Computed values

Ti_5 cluster supported on a WSe2 monolayer, most stable configuration found, no reaction with the surface | rev-vdW-DF2 (remark: the same calculation in r2SCAN+rVV10 missed its lab check; rests on an intact structure that is metastable against reacting with the surface) | average adatom–adatom binding energy per atom of the cluster, isolated-adatom reference (positive = attractive) 1.65 eV | energy to remove one atom from the cluster as an isolated adatom 2.07 eV | formation energy per atom relative to the bulk metal 1.96 eV | Eb = (E_slab + n E_atom − E_cluster/slab)/n 3.42 eV | E_3 + E_2 − EN (adsorbed clusters, N the total number of atoms) 2.46 eV
bare Cu(111) surface, reaction Ru(tmm)(CO)3 → Ru(tmm)(CO)2* + CO* (Ru(tmm)(CO)3 = tricarbonyl(trimethylenemethane)ruthenium) at a full inhibitor layer of butylamine (bound by BuNH2 → C4H10N* + ½ H2; 6.1 per nm²), supercell area 1.48 nm², p_gas = 10 Pa | transition-state theory on rev-vdW-DF2//r²SCAN+rVV10 (remark: not checked against measurements; a surface atom is drawn up, over an unknown barrier; from a constrained structure, not a true saddle; the final products' energy is unknown; with estimated vibrations) | common logarithm of the net per-site reaction rate in s⁻¹ at 150 °C, competition from other reactions ignored -56.3 | common logarithm of the net per-site reaction rate in s⁻¹ at 250 °C, competition from other reactions ignored -45.7 | common logarithm of the net per-site reaction rate in s⁻¹ at 350 °C, competition from other reactions ignored -38.4
rock salt-type AlN:Ca,Ta (16.7% Ca, 8.33% Ta, relative to all cations), fully relaxed Al36Ca8Ta4N48 supercell, one special quasi-random structure | HSE06 on r²SCAN+rVV10 geometries (remark: the same calculation in r2SCAN+rVV10 missed its lab check) | energy relative to the wurtzite phase 267.1 meV per formula unit
m-hafnia, B(i), -2 charge state, S = 1/2, symmetry close to C1 | r²SCAN on HSE06 geometries (remark: this charge is never the stable one) | total boron spin population 0.44 electrons | total hafnium spin population 0.26 electrons | total oxygen spin population 0.30 electrons
C (Fd-3m), Na on C's site, charge +1, 2 unpaired electrons, no free-carrier scattering, 1e20 defects/cm³ | PBEsol (partly with r²SCAN force constants) + T-matrix and Boltzmann transport (remark: the same calculation in r2SCAN missed its lab check on dopants that give free carriers; leaves out scattering by the defect's spin or reorientation; rough, as its spin state depends on the k-points; sensitive to a small gap between the defect's levels) | mean phonon-defect scattering rate at 4 THz (mass perturbation only) 0.040 ns⁻¹ | mean phonon-defect scattering rate at 6 THz (mass perturbation only) 0.23 ns⁻¹ | mean phonon-defect scattering rate at 8 THz (mass perturbation only) 0.86 ns⁻¹ | mean phonon-defect scattering rate at 12 THz (mass perturbation only) 8.3 ns⁻¹ | mean phonon-defect scattering rate at 16 THz (mass perturbation only) 51 ns⁻¹ | mean phonon-defect scattering rate at 24 THz (mass perturbation only) 41 ns⁻¹
reaction RuCp2* + O* → Ru(cyclo[CCHCHCHCH])(Cp)* + OH* on Ru(0001) | rev-vdW-DF2 | r(C···H) of the scissile bond in the transition structure 1.68 Å | dTS(H-O), forming bond 1.97 Å | ν‡ (magnitude of the imaginary frequency, fixed slab) 371 1/cm | Q_ads^TS (Bader, net) -0.68 e | change in forward activation energy on including zero-point energy -0.10 eV
the aqueous cleavage of the Si-N bond of Si(NH2)2F-NHSiH3 (a cluster model of silicon nitride) by H2O2 (keeping its O-O bond), 3 further explicit waters, etchant at 1 mol/L, associative path | ωB97M-V/C-PCM//B3LYP-D4 (remark: this method missed its lab check; probably overstates the barrier, as another protonated group would leave first; ωB97M-V's Si-N barriers are far below those from measured etch rates) | largest free energy barrier at 25 °C measured from the reactants or any preceding minimum 64.3 kJ mol⁻¹ | log10 of the Eyring rate constant per bond (s⁻¹) at 25 °C and 1 M etchant 1.5
dissociation of adsorbed CH3C(CH)NH2 into CH3C(CH)NH* and H* on Si-terminated CoSi2(111) | optB88-vdW//rev-vdW-DF2 (remark: not checked against measurements) | surface reaction energy ΔE, each adsorbate in its own cell -0.57 eV
initial complex of MoO2F2 with AlH(CH3)2 on the gas-phase ligand-exchange pathway to MoH(O)2F + Al(CH3)2F, multiplicity: singlet | ωB97X-D3(BJ) | length of the Mo–F bond that is cleaved in the reaction 1.86 Å | Mayer bond order (MBO) of the Mo–F bond cleaved during the reaction 0.84 | length of the Al–H bond that is cleaved in the reaction 1.84 Å | Mayer bond order (MBO) of the Al–H bond cleaved during the reaction 0.28 | Mo-H internuclear distance for the bond formed in going from reactants to products 1.81 Å | Mayer bond order of the new Mo–H bond made by the reaction 0.66
gas-phase ion-pair formation e⁻ + CoCp(CO)(NH3) → CoCp(NH3)⁻ (as loosely held pieces) + CO⁺ + e⁻ | B2GP-PLYP-D3(BJ)//ωB97X-D3(BJ) (remark: not checked against measurements; the double hybrid and the other functionals disagree; a ground state's spin is unsure; spin-contaminated; a structure keeps a stray imaginary mode) | thermochemical onset at 0 K 15.08 eV
amorphous HfO2 film on amorphous InGa3Zn2O8, Zn atom (bonded to 5 O at 1.96 to 2.20 Å; 2.7 Å into the amorphous InGa3Zn2O8 from the interface) in a stack | HSE06 (remark: one small model of the interface) | IAO partial charge on Zn in the ground state 1.54 e
bare W(110) surface, reaction Mo(CO)6 → Mo(CO)5* + CO* at a full inhibitor layer of pyridine (bound by pyridine → C5H4N* + ½ H2; 4.7 per nm²), less one molecule per cell,, 1.48 nm² supercell | rev-vdW-DF2//r²SCAN+rVV10 (remark: not checked against measurements; other bonds change too; the inhibitors move aside, over an unknown barrier) | ΔE, separated reactants → adsorbed products -1.79 eV
amorphous InGaO_x (In/Ga = 1/5), In atom (bonded to 6 O; 3.87 Å from the defect) at an O vacancy holding one H (charge +1; as H on metal; the missing O was bonded to 1 In and 3 Ga; nearest metals Ga at 2.0 Å, In at 2.3 Å, Ga at 2.4 Å, Ga at 2.9 Å and In at 3.6 Å) | LAK on r²SCAN geometries (remark: such values missed their lab check, which had only other elements; a learned potential made the glass) | ¹¹⁵In quadrupole coupling C_Q (eQV_zz/h) -181 MHz
bare (110) face of RuAl, O atom (in OS; bonded to S, and to Al and Ru of the surface) of reacted SOCl2 (split into OS (on Al and Ru) and 2 × Cl (on Al and Ru)), adsorbate coverage of 1.00 per nm² | r²SCAN+rVV10 (remark: other products may be lower) | bonded O–S distance 1.72 Å | distance from adsorbate O to the bonded surface Al atom 1.85 Å | distance from adsorbate O to the bonded surface Ru atom 2.32 Å | Δz above the uppermost heavy atom of the adsorbate-free surface 1.6 Å
low-density amorphous structure of InGaZnO4 at 5.24 grams per cubic centimetre, Ga atom (bonded to 4 O at 1.79 to 1.87 Å), melt-quench model no. 2, without defects | r²SCAN with semicore states (remark: such values missed their lab check; a learned potential made the glass) | C_Q(⁷¹Ga) -21.7 MHz
Mo-doped β-Ga2O3 (C2/m, 4.17% of Ga sites substituted, 1.6×10²¹ cm⁻³), neutral dopants periodically arranged on sites with 6-fold oxygen coordination, undoped lattice constants from r2SCAN, SOC omitted | HSE06 on r²SCAN geometries (remark: not checked against measurements; one dopant per cell can't show mixed charge states) | number of free carriers per dopant atom in the host bands 0.00
H3PO4-assisted hydrolysis of the Si–N bond in the silicon nitride cluster model Si(NHSiH3)3-NH2 in aqueous solution, microsolvated by 3 extra waters, 1 mol/L etchant, associative route | LC-ωPBE-D3(BJ)/SMD//B3LYP-D4 (remark: this method missed its lab check) | G(reactant complex) − G(separated reactants) at 25 °C -8.1 kJ mol⁻¹ | Gibbs free energy of the first transition state (Si-O bond formation) relative to the separated reactants at 25 °C 26.4 kJ mol⁻¹ | relative free energy ΔG of the adduct IM1 at 25 °C (separated reactants taken as zero) -25.9 kJ mol⁻¹ | ΔG(TS2, 2 H transfers) vs. separated reactants at 25 °C -2.9 kJ mol⁻¹ | free energy of intermediate 2 (an adduct) with respect to the isolated reactants at 25 °C -38.6 kJ mol⁻¹ | G(TS3, Si-O forming) − G(separated reactants) at 25 °C 10.4 kJ mol⁻¹
intermediate in the gas-phase formation of TiHCl3 and AlH2Cl from TiCl4 and AlH3 via ligand exchange, singlet state, old and new bonds both present | r²SCAN-D4//ωB97X-D3(BJ) (remark: not checked against measurements) | H_rel (298 K, separated reactants as zero) -77.9 kJ mol⁻¹
amorphous indium gallium zinc oxide with an atomic ratio of In:Ga:Zn = 1:3:6, Zn atom (with a share of the trapped electrons; neighbours O at 1.89 and 1.97 Å; nearest metal Ga at 2.37 Å; 2.52 Å from the defect) at an O vacancy holding one H (charge -1; as H on metal; the missing O was bonded to 2 Ga and 1 Zn; nearest metals Ga at 1.8 Å, Zn at 2.0 Å, Ga at 2.4 Å, Zn at 2.5 Å and Zn at 3.1 Å) | HSE06 on r²SCAN geometries (remark: such values missed their lab check; a learned potential made the glass; it may ionize in a larger cell; metals trap two of the electrons, and in HSE06 such forms are almost never as stable as charge +1) | ⁶⁷Zn NQCC (C_Q) 50.9 MHz | electric field gradient asymmetry parameter 0.43
o-phase Hf0.5Zr0.5O2 MIM stack (TiN(111) electrodes, O excess of 5.6 atoms nm⁻²), mean line of the regular Ti atoms inside the electrode in a stack | PBEsol on r²SCAN geometries (remark: one small model of the interface; the oxide has a head-to-head domain wall) | standard deviation of the initial-state Ti 2p core-level shift across atoms 0.03 eV
otherwise H-saturated Si(110) surface, band of the bend of SiH bonded to three Si (mixed with the wag of PH2 bonded to Si; 7 modes per cell) at the reacting site after the step PH3(g) → PH2* + H* (at two bonded surface atoms (bare Si and bare Si)), cell area 1.3 nm² | r²SCAN+rVV10 (remark: the product may have lower forms) | intensity-weighted centroid of the harmonic frequencies 632 1/cm | harmonic band position after H → D exchange 475 1/cm
α-cristobalite SiO2(101) with 4.9 single silanols per nm², band of the O-H stretch of OH bonded to Si (one mode per cell) at the reacting site after the step O-HfCl3* + NH3 → O-HfCl2(NH2)* + HCl (earlier: HfCl4 binds at O-H and loses Cl as HCl), 1.6 nm² cell | PBEsol (remark: not checked against measurements; the product may have lower forms) | infrared intensity I⊥ (per cell, field perpendicular to the surface plane) 1.3 km/mol
an isolated pair of neutral Si atoms, lowest electronic state found, relative to the separate atoms | scalar-relativistic r²SCAN (remark: not checked against measurements) | energy relative to the separated atoms at R = 0.9 Å 75.81 eV | energy relative to the separated atoms at R = 1 Å 51.08 eV | energy relative to the separated atoms at R = 1.1 Å 34.69 eV | energy relative to the separated atoms at R = 1.2 Å 23.18 eV | energy relative to the separated atoms at R = 1.3 Å 14.84 eV | energy relative to the separated atoms at R = 1.4 Å 8.808 eV
β-Si3N4 (P63/m), C on N's site next to a vacancy of N, charge 0, on the N site with 3 Si at 1.73 Å and the N site with 3 Si at 1.73 to 1.74 Å, atom: N with 3 Si at 1.70 to 1.75 Å, 2.9 Å from the defect | r2SCAN | net Bader charge on N in the ground state -2.32 e | change in N Bader charge relative to the perfect crystal -0.01 e
single F atom adsorbed on clean TiN(111) with Ti as the outermost layer | transition-state theory on RPBE with rev-vdW-DF2's prefactor (remark: the same calculation in r2SCAN+rVV10 missed its lab check on barriers; the program warned about an electronic state; the slab's magnetism may be an artefact) | hop frequency per pathway in the easiest direction at 25 °C 1.1e+08 s⁻¹ | hop frequency per pathway in the easiest direction at 100 °C 9.1e+08 s⁻¹ | hop frequency per pathway in the easiest direction at 250 °C 1.1e+10 s⁻¹ | hop frequency per pathway in the easiest direction at 400 °C 4.1e+10 s⁻¹
pristine anatase TiO2(101), C atom (in C5HF6O2; bonded to O and 2 C; one of 2 alike) of reacted hexafluoroacetylacetone (enol) (split into C5HF6O2 (on Ti) and H (on O)), adsorbate coverage of 0.86 per nm² | r²SCAN ΔSCF on r²SCAN+rVV10 geometries (remark: not checked against measurements; other products may be lower; less sure, as electrons probably drifted into a level that the hole pulls down) | C 1s core-level shift (CLS) with respect to the C atom of the free Hhfac molecule that is bonded to O and 2 C and lies 1.31, 1.36 and 1.52 Å from its heavy neighbours -1.42 eV | final-state (screening) part of the C 1s shift (relative to C bonded to O and 2 C in gaseous Hhfac, 1.31, 1.36 and 1.52 Å from its heavy neighbours) -1.47 eV
0°-aligned WS2 bilayer undergoing interlayer slip from AbA-BcB to AbA-CaC stacking, +1% in-plane biaxial strain, sites labeled bottom to top, uppercase for anions and lowercase for cations | optB86b-vdW (remark: not checked against measurements) | strained lattice constant a (fixed at the isolated layer's value at this strain) 3.200 Å | change in the potential step ΔV = V(vacuum above) − V(vacuum below) 121.3 mV | switchable 2D polarisation (half the magnitude of the change in vertical dipole per unit area) 0.537 pC/m | 2D elastic tensor component C11 of one layer 140.5 N/m | 2D elastic tensor component C12 of one layer 29.6 N/m
reaction Ir(hfac)* → Ir(CF3C(O)CC(CF3)O)* + H* on Ir(211), hfac: hexafluoroacetylacetonate | harmonic transition-state theory on RPBE//rev-vdW-DF2 | log10 k_fwd (s⁻¹) at 200 °C 7.0 | log10 k_fwd (s⁻¹) at 300 °C 8.1 | log10 k_fwd (s⁻¹) at 400 °C 9.0 | 300 °C reverse rate constant per site at unit coverages, log10(k/s⁻¹) 4.1
SiIN(C(CH3)(NCH3))(CH3) adsorbed on Si-terminated IrSi(011) (axes b < a < c) | rev-vdW-DF2 | net charge of the adsorbed species by Bader analysis 0.48 e | ΔΦ upon adsorption (1 adsorbate per 1.57 nm²) -1.01 eV | highest harmonic wavenumber of the adsorbate 3084 1/cm
gaseous isobutane, C atom (bonded to 3 H and C; one of 3 alike), isolated molecular species | r²SCAN ΔSCF on r²SCAN+rVV10 geometries | C 1s core ionization energy (vacuum-level reference, calibrated using one measured peak) 290.39 eV | C 1s binding energy shift relative to C bonded to 4 H in gas-phase CH4 -0.46 eV | C 1s initial-state shift vs. C bound to 4 H in CH4(g) 0.12 eV | final-state component ΔE_final of the C 1s shift from C bonded to 4 H in CH4 gas -0.58 eV
amorphous indium gallium zinc oxide with an atomic ratio of In:Ga:Zn = 4:1:1, O atom (bonded to 3 In and 1 Zn; 3.21 Å from the defect) at interstitial H (charge -1; as a hydroxyl; nearest metals In at 2.4 Å, In at 2.5 Å, In at 2.8 Å, In at 2.9 Å and In at 2.9 Å) | r2SCAN (remark: such values missed their lab check; a learned potential made the glass; it may ionize in a larger cell; metals trap two of the electrons, and in HSE06 such forms are almost never as stable as charge +1; includes a lasting rearrangement of the glass) | C_Q(¹⁷O) 1.57 MHz | electric field gradient asymmetry parameter 0.75
periodic (110) heterostructure of rutile-structured TiO2 and SnO2, alternating layers 2 and 2 cation planes thick, mechanically free | LDA (remark: not checked against measurements) | E_form from 0.5 rutile-type TiO2 + 0.5 rutile-type SnO2 107.7 meV per formula unit